First-principles data

Ba2H2BrCl3 [Pm] was studied in r2SCAN, where its static relative permittivity equals 8.1.